DD-r2SCANH with spin-orbit coupling predicts that RhBO3 [P6322] has a calculated bandgap of 2.71 eV.